At the transition-state theory on r2SCAN+rVV10 level, the reaction HfCl4 → HfCl3* + Cl* at a full inhibitor layer of butanethiol (bound by BuSH → C4H9* + S* + ½ H2; 2.7 per nm²), less one molecule per cell, on clean (110) surface of tungsten (1.48 nm² cell, gas at 10 Pa) (remark: not checked against measurements; an unconfirmed saddle; with estimated vibrations) shows a log10 of the net rate per site in s⁻¹, ignoring competing reactions (150 °C) of 4.1, a log10 of the net rate per site in s⁻¹, ignoring competing reactions (250 °C) of 4.0 and a log10 of the net rate per site in s⁻¹, ignoring competing reactions (350 °C) of 3.8.
At the transition-state theory on HSE06-D3(BJ)//r2SCAN+rVV10 level, the reaction C6H6O3P* + H* → PhPO3H2 at a full inhibitor layer of phenylphosphonic acid (bound by PhPO3H2 + OH* → PC6H6O3* + H2O; 3.6 per nm²) on non-crystalline Al$_2$O$_3$ with 7.2 surface OH groups per square nanometer (1.11 nm² cell) (remark: r2SCAN+rVV10 missed its lab check on layers' densities and losses; one patch of a glass that a learned potential made; other bonds change too; the loss may only thin the layer; the saddle may be that of another motion; the slab has a lower form; with estimated vibrations) shows a log10 of the net rate per site in s⁻¹, ignoring competing reactions (150 °C) of -32.9, a log10 of the net rate per site in s⁻¹, ignoring competing reactions (250 °C) of -23.1, a log10 of the net rate per site in s⁻¹, ignoring competing reactions (350 °C) of -16.5 and a log10 of the net rate per site in s⁻¹, ignoring competing reactions (450 °C) of -11.7.
At the transition-state theory on rev-vdW-DF2//r2SCAN+rVV10 level, the reaction CoCp2 → C10H9Co* + H* (by C-H scission; CoCp2 = bis(cyclopentadienyl)cobalt) at a full inhibitor layer of butanethiol (bound by BuSH → C4H9S* + ½ H2; 6.1 per nm²), less one molecule per cell, on bare Cu(111) (1.48 nm² cell, gas at 10 Pa) (remark: not checked against measurements; assumes that the H is carried off; with estimated vibrations) shows a log10 of the net rate per site in s⁻¹, ignoring competing reactions (150 °C) of -22.1, a log10 of the net rate per site in s⁻¹, ignoring competing reactions (250 °C) of -18.2 and a log10 of the net rate per site in s⁻¹, ignoring competing reactions (350 °C) of -15.4.
According to transition-state theory on r2SCAN+rVV10, the reaction Ru(chd)(CO)3 → Ru(chd)(CO)2* + CO (Ru(chd)(CO)3 = tricarbonyl(1,3-cyclohexadiene)ruthenium) at a full inhibitor layer of (dimethylamino)trimethylsilane (bound by SiMe3(NMe2) + H* → SiC3H9* + C2H7N; 2.8 per nm²), less one molecule per cell, on non-crystalline SiO$_2$ with 4.1 surface OH groups per square nanometer (1.45 nm² cell, gas at 10 Pa) (remark: not checked against measurements; a product has no bond to the surface, and might desorb; one patch of a glass that a learned potential made; the slab has a lower form; with estimated vibrations) has a log10 of the net rate per site in s⁻¹, ignoring competing reactions (150 °C) of -13.4, a log10 of the net rate per site in s⁻¹, ignoring competing reactions (250 °C) of -11.0 and a log10 of the net rate per site in s⁻¹, ignoring competing reactions (350 °C) of -9.2.
According to transition-state theory on r2SCAN+rVV10, the reaction RuO4 → RuO3* + O* at a full inhibitor layer of benzotriazole (bound by benzotriazole → C6H5N3*; 1.9 per nm²) on clean (0001) surface of ruthenium (1.57 nm² cell, gas at 10 Pa) (remark: not checked against measurements; from a constrained structure, not a true saddle; with estimated vibrations) has a log10 of the net rate per site in s⁻¹, ignoring competing reactions (150 °C) of 4.3, a log10 of the net rate per site in s⁻¹, ignoring competing reactions (250 °C) of 4.3 and a log10 of the net rate per site in s⁻¹, ignoring competing reactions (350 °C) of 4.2.
At the transition-state theory on HSE06-D3(BJ)//r2SCAN+rVV10 level, the reaction Mo(CO)6 → MoC6O6(NH2)* (in which the surface's Si-N bond parts, with what it took from the surface in brackets) at a full inhibitor layer of CF3COOH (bound by CF3COOH + NH2* → C2O2F3* + NH3; 3.4 per nm²) on amorphous Si$_3$N$_4$ with 4.3×10¹⁴ cm⁻² NH$_2$ and 4.3×10¹⁴ cm⁻² NH (1.16 nm² cell, gas at 10 Pa) (remark: not checked against measurements; its edge-sharing tetrahedra may be unusually reactive; one patch of a glass that a learned potential made; the slab has a lower form; with estimated vibrations) shows a log10 of the net rate per site in s⁻¹, ignoring competing reactions (150 °C) of -22.8, a log10 of the net rate per site in s⁻¹, ignoring competing reactions (250 °C) of -18.5 and a log10 of the net rate per site in s⁻¹, ignoring competing reactions (350 °C) of -15.6.
According to transition-state theory on r2SCAN+rVV10, the reaction HfCl4 → HfCl3* + Cl* at a full inhibitor layer of 3-hexyne (bound by hexyne + H* → C6H11*; 2.5 per nm²) on non-crystalline HfO$_2$ with 6.7 surface OH groups per square nanometer (1.19 nm² cell, gas at 10 Pa) (remark: not checked against measurements; a lower path may exist; from a constrained structure, not a true saddle; includes a rearrangement of the surface; one patch of a glass that a learned potential made; the product can fall back, so it assumes a further step that takes 1 s; the top may be a constrained point on the way into the layer; with estimated vibrations) has a log10 of the net rate per site in s⁻¹, ignoring competing reactions (150 °C) of -6.8, a log10 of the net rate per site in s⁻¹, ignoring competing reactions (250 °C) of -4.4 and a log10 of the net rate per site in s⁻¹, ignoring competing reactions (350 °C) of -4.7.